DFT results

When Mg-site Ti in magnesium dicarbide (MgC2) [P4_2/mnm] (site fraction 1/16) is calculated with r2SCAN+rVV10, the substitution energy is 0.06 eV.
When SrAgBi(11-20) [R-3m] (10.0 Å thick layer) is calculated with DFT (r2SCAN) (remark: doubtful: it includes the strain energy of another functional's geometry), the surface energy γ is 0.59 J m⁻².
We ran HISS on SnGeSeTe [Cc] and found that its calculated Eg is 0.39 eV.
We ran DFT (r2SCAN) on the (11-20) surface of InTeS2 [R-3m] (5.7 Å film) and found that its nearest-neighbor distance averaged over all atoms is 2.549 Å, its vertical distance between the film's topmost and bottommost nuclei is 3.875 Å and its smallest interatomic separation is 2.492 Å.